First-principles data

## SnCaTe₂ (#123)
r2SCAN+rVV10 results
magnetic moment: 0.00 μB per atom

## (201)-oriented CaBaSi surface (#62)
DFT-r2SCAN results
surface energy: 0.65 J/m²

## NaGa(BO3)F (P-6)
DFT-HSE06 results
calculated electronic band gap: 6.11 eV

## In₂Ag₅O₆ (#162)
DFT-r2SCAN results
crystallographic density Dx: 7.81 g/cc
energy relative to the most stable decomposition products: 27 meV atom⁻¹
cohesive energy per atom: 3.57 eV/atom
density of states at the Fermi energy: 0.45 per eV per atom